Calculated properties

- W2GaC in P63/mmc: HSE06 (remark: without LO-TO splitting) top optical phonon 652 cm-1